Calculated properties

formula; symmetry; system; functional; remark; result
SnGe; Fmmm; -; r2SCAN; -; "lattice parameter a 5.442 angstrom; cell length b 6.032 angstrom; c-axis lattice parameter 11.39 angstrom; calculated density 6.801 g/cc; average nearest-neighbor distance ⟨dNN⟩ 2.701 angstrom; min. Ge–1NN distance 2.580 angstrom"
PbFCl-type LaOI; P4/nmm, #129; -; PW91; -; me* 1.07 m_e
K2Na3Ag3Se4; Cm; -2% biaxial strain in the (001) plane; PBE; -; computed electronic band gap 0.91 eV
ZrTe₂; -; two-dimensional structure, εxx = +1%, other strain components zero, x ∥ shortest lattice vector; PBEsol; without LO-TO splitting; highest phonon wavenumber at q = 0 (without LO–TO splitting) 213 cm⁻¹